Computed values

When MnSb₂F₁₂ in P-1, no. 2 is calculated with r²SCAN+U+rVV10, the magnetic moment is 0.00 μB/atom.
When TiZrCuO₅ in P2₁2₁2₁, no. 19 is calculated with r²SCAN, the magnetic moment is 0.00 μB/atom.